First-principles data

[rev-vdW-DF2] reaction Rh(CH2CHCH2)(CO)2(g) + 17/2 O3(g) → Rh(s) + 5 CO2(g) + 2 H2(g) + 17/2 O2(g) + 1/2 H2O(g) (remark: this method missed its lab check, putting depositions too far uphill): ΔE_rxn (electronic) = -29.53 eV, ΔG_rxn (200 °C, each gas at 1 bar) = -33.62 eV, ΔG_rxn (300 °C, each gas at 1 bar) = -34.44 eV, ΔG_rxn (400 °C, each gas at 1 bar) = -35.25 eV
[LAK + Boltzmann transport with a constant relaxation time] InPtSc (space group P-62m), at the r2SCAN equilibrium geometry (remark: the same calculation in r2SCAN missed its lab check on Hall coefficients for a constant mean free path; so anisotropic that a polycrystal's value can lie far from the mean): normal Hall coefficient at 295 K (low field along a, negative for n-type conduction) = 1.43 ×10⁻¹⁰ m³/C, ordinary Hall coefficient R0 in the low-field limit (T = 295 K, H ∥ c, negative for electrons) = 15.3 ×10⁻¹⁰ m³/C, low-field ordinary Hall constant at 295 K, averaged over field directions (positive if hole-like) = 6.07 ×10⁻¹⁰ m³/C
[r2SCAN] amorphous mixed oxide of indium, gallium and zinc in the atomic proportions 4:2:3, Ga atom (bonded to 4 O; 3.19 Å from the defect) at interstitial H (charge -1; as H on metal; nearest metals Zn at 1.7 Å, Zn at 1.8 Å, In at 2.4 Å, In at 3.2 Å and Ga at 3.2 Å) (remark: such values missed their lab check; a learned potential made the glass; usually not the lowest form at this charge; includes a lasting rearrangement of the glass): ⁷¹Ga quadrupole coupling constant (C_Q) = -12.3 MHz, asymmetry parameter of the nuclear quadrupole interaction = 0.72
[r²SCAN molecular dynamics] amorphous HfO2 with 6.7 OH per nm², then modified (OH replaced by F: 0.8 per nm²), recoil ejection of HfF from the surface, 15.4 eV center-of-mass recoil of HfF along the outward normal, with its Hf atom 1.67 Å below the highest atom and 6 Hf-O bonds to the substrate, cell area 1.19 nm², T = 0 K, one trajectory (remark: may be off, as the trajectory didn't conserve energy well; the fragment may still share charge with the slab where its flight was stopped; a learned potential made the glass): maximum substrate atom displacement at the moment of HfF(OH)4 escape = 1.10 Å
[ωB97M-V//r²SCAN+rVV10] Si(111) with one H on each top Si atom, etch step (*Si)GeH2F → *SiH + GeHF(g) (GeHF leaving), 1.15 nm² surface cell (remark: r2SCAN+rVV10 missed its lab check on barriers; a higher saddle may lie on the way; other bonds change too; the products lie above the transition state; the saddle covers only a later part of the step): energy barrier = 1.23 eV, max_(i<j) (Ej − Ei) along the reaction path, including desorption = 1.41 eV
[r²SCAN on HSE06 geometries] α-aluminium oxide (space group R-3c), C interstitial, charge +1, spin 1/2, about C1 symmetry, nucleus: O with 1 C at 1.45 Å and 3 Al at 1.94 to 2.08 Å, 1.45 Å from the atom with the most spin (remark: this charge is never the stable one; in a test radical the isotropic part was over 25% off the all-electron value): Fermi contact hyperfine coupling a_iso of ¹⁷O = -17.2 MHz, anisotropic ¹⁷O hyperfine coupling constant b (A∥ = a + 2b) = -8.58 MHz
[rev-vdW-DF2 with HSE06 band edges] Cu2O (dicopper oxide) (space group Pn-3m), Au incorporated on the Cu sublattice, using elemental reference phases for the atomic chemical potentials (remark: not checked against measurements): defect formation enthalpy with the Fermi energy at midgap = 0.89 eV, q minimizing the formation energy E_f(q) at EF = Eg/2 above the VBM = 0.00 e
[r²SCAN+rVV10] initially bare Ni(111), after adsorbing 14.4 S per nm², 0.62 nm² cell (remark: a rebuilt layer, which a real surface needn't reach; from a provisional projection): bond-averaged S-Ni ICOHP for added S atoms with Ni coordination number 5 = -2.11 eV, ⟨ICOBI⟩(S–Ni), added S, CN_Ni = 5 = 0.31
[BEEF-vdW on rev-vdW-DF2 geometries] pristine (001) facet of monoclinic-phase WO3, ordered monolayer of the alcohol C12H26O (R-OH → RO* + H*, R = dodecyl, H* on a surface anion) (remark: this kind of calculation missed its lab check; at one density or more, protons moved, so the layer isn't quite the equation's product): energetically most favourable coverage on a per-molecule basis, of 1.84 and 3.69 = 3.69 molecules/nm²
[harmonic transition-state theory on r²SCAN+rVV10//rev-vdW-DF2] the reaction hfac* + NH3* → Hhfac* + NH2* on Ir(111), Hhfac: hexafluoroacetylacetone (enol), hfac: hexafluoroacetylacetonate (remark: the same calculation in rev-vdW-DF2 missed its lab check on barriers): log10 of the site-normalized backward rate constant in s⁻¹ at unit coverages, 300 °C = 9.0
[r²SCAN+rVV10] Sb_BV_N in an unsupported honeycomb BN monolayer (h-BN) (remark: depends on the cell's size; not checked against measurements): formation energy when neutral (from solid Sb, α-B and N2 gas) = 9.04 eV
[LDA on r²SCAN geometries] BAs (boron monoarsenide) (space group F-43m), (111) intrinsic stacking fault, in-plane biaxial strain of +2% (positive = tensile): electron potential energy discontinuity at the fault, positive if higher on the cation-face side = -0.076 eV
[r2SCAN] amorphous Ga2O3, O atom (bonded to 3 Ga; 2.66 Å from the defect) at an O vacancy (charge 0; the missing O was bonded to 3 Ga; nearest metals Ga at 1.5 Å, Ga at 1.7 Å, Ga at 2.0 Å, Ga at 2.8 Å and Ga at 3.1 Å) (remark: such values missed their lab check; a learned potential made the glass): electric quadrupole coupling constant C_Q of the O-17 nucleus = 5.55 MHz, asymmetry parameter of the nuclear quadrupole interaction = 0.43
[HSE06 on r²SCAN+rVV10 geometries] polar orthorhombic (Pca21) HfO2 with Ti on 6.25% of the cation sites, (111) film at 0% biaxial strain, one quasi-random Hf30Ti2O64 cell, lowest unconstrained path found for polarization reversal in 32 formula units: calculated band gap (at the transition state) = 4.53 eV
[r²SCAN+rVV10] monoclinic P21/c Hf0.5Zr0.5O2(111), with water at a chemical potential of -1.5 eV from a free molecule's energy at 0 K, lowest termination found (remark: this method missed its lab check): surface energy = 1.47 J/m²
[r²SCAN-D4//ωB97X-D3(BJ)] gas-phase dissociation MeCN → CH2CN + H, parent molecule: acetonitrile (remark: not checked against measurements): dissociation energy at 0 K = 3.79 eV
[ωB97X-D3(BJ)] transition state for the oxidative addition reaction Rh(CH2CHCH2)(CO)2 + H2 → RhH2(CH2CHCH2)(CO)2 in the gas phase, singlet channel, step 2 out of 2: internuclear distance R(H-H) of the bond that undergoes scission = 1.18 Å, MBO of the breaking H–H bond = 0.32, r(Rh–H) for the bond made in the reaction = 1.61 Å
[DD-PBE0 on HSE06 geometries] alpha-quartz SiO2 (space group P3221), Al on Si's site next to B on Si's site, charge -1, spin 1/2, about C1 symmetry (remark: HSE06, which gave the structure, may spread the hole too far): N↑ − N↓ summed over all Al atoms = 0.00 electrons, N↑ − N↓ summed over all B atoms = -0.01 electrons, N↑ − N↓ summed over all O atoms = 1.02 electrons, N↑ − N↓ summed over all Si atoms = 0.00 electrons
[ωB97M-V//r²SCAN+rVV10] GaAs(110), with one OH on each top Ga and one H on each top As, reaction O-H* + Hf(NMe2)4 → O-Hf(NMe2)3* + HNMe2 (first ligand exchange), 1.35 nm² cell (remark: not checked against measurements): adsorption energy prior to reaction, negative for binding = -1.23 eV, reaction energy with both reactants and products at infinite separation = -1.42 eV, reaction energy excluding product desorption (separated reactants to adsorbed products) = -2.14 eV, desorption energy of the gaseous product = 0.72 eV
[ωB97M-V//ωB97X-D3(BJ) (ωB97X-V for some structures)] intermediate of the gas-phase oxidative addition MoCp(CO)(NO) + CH4 → MoH(CH3)Cp(CO)(NO), singlet, with both the reactant and the product bonds (remark: not checked against measurements): H(298 K) − ΣH(free reactants, 298 K) = -46.0 kJ mol⁻¹
[r²SCAN+rVV10] Hf adatom on freestanding h-BN (monolayer) with a four-atom pore, made by removing one N and its three neighbours, with each of the 6 rim atoms capped by a single H, transition state for permeation through the layer: distance from the sheet's mid-plane = 0.22 Å, net atomic charge of Hf from Bader analysis = 0.75 e, Hirshfeld magnetic moment of Hf = 1.31 μ_B, M_tot = 2 μ_B, distance of closest approach between Hf and H atoms = 1.99 Å, distance of closest approach between Hf and N atoms = 2.26 Å
[r2SCAN] B segregant at the Σ3 (112)[1-10] STGB in bcc Mo, Γ = 1/0.73 atoms/nm² (remark: not checked against measurements): segregation energy of the interstitial solute to the free surface, referenced to an interstitial site in bulk Mo, most favourable site on either fracture surface (negative favours segregation) = -2.28 eV
[B2GP-PLYP-D3(BJ)//ωB97X-D3(BJ)] the gas-phase dissociative electron attachment e⁻ + CH2FCH=CH2 → CH2FCHCH⁻ + H, parent molecule: 3-fluoropropene (remark: not checked against measurements): thermochemical reaction threshold ΔE(0 K) = 3.54 eV
[HISS] Si dangling-bond site (backing atoms Si, Si, O) with incorporated fluorine in the vicinity of the interface of SiO2 with (001)-oriented Si, distance from interface 1 into the Si: 1.3 Å (remark: one site in one model; the site was built around H, so may be tight; a lower structure may be missing; not checked against measurements): passivation energy relative to F2 molecules (negative if exothermic) with the Fermi level at Si midgap = -5.67 eV, HF passivation energy E_pass with 1/2 H2 evolved (EF = Ev + Eg/2 of Si, exothermic if negative) = -2.63 eV